{"formula": "Co₂Ge₂Mg", "sg": "No. 139", "xc": "r2SCAN meta-GGA", "net magnetic moment μ [μB per atom]": 0.00}
{"formula": "AuCu₄Ni₂Pd₅", "sg": "No. 51", "xc": "r2SCAN meta-GGA", "G [GPa]": 43, "elastic modulus (E) [GPa]": 119}
{"formula": "C₂W₃", "sg": "No. 38", "xc": "r2SCAN meta-GGA", "net magnetic moment μ [μB per atom]": 0.00}
{"formula": "Co4Ni3Pd", "sg": "P4/mmm", "xc": "r2SCAN meta-GGA", "ρ_calc [g/cm³]": 9.54, "E_hull (compound itself excluded from the hull) [meV per atom]": 47, "energy of cohesion [eV atom⁻¹]": 4.60, "electronic DOS g(E_F) [per eV per atom]": 0.64}
{"formula": "Ca5GeP2", "sg": "C2/c", "xc": "r2SCAN+rVV10", "ρ_calc [g/cm³]": 2.65, "E_hull (compound itself excluded from the hull) [meV per atom]": 3, "energy of cohesion [eV atom⁻¹]": 3.88}
{"formula": "MnCoGe2", "sg": "Pmn21", "xc": "r2SCAN meta-GGA", "E_f [eV atom⁻¹]": -0.12}
{"formula": "As₆Ge₂NbTa", "sg": "No. 12", "xc": "r2SCAN+rVV10", "ρ_calc [g/cm³]": 7.18, "E_hull (compound itself excluded from the hull) [meV per atom]": 69, "energy of cohesion [eV atom⁻¹]": 4.47, "electronic DOS g(E_F) [per eV per atom]": 0.11}
{"formula": "AmLa₅PuTh₈", "sg": "No. 156", "xc": "r2SCAN meta-GGA", "G [GPa]": 27.2, "elastic modulus (E) [GPa]": 65}